Calculated properties

At the r2SCAN meta-GGA level, Li2Mo3S4 (P-1) shows a volume of 16.5 Å³/atom.

At the HSE06 hybrid DFT level, monoclinic In5RbS8 (C2/m) shows a volume of 24.2 Å³/atom.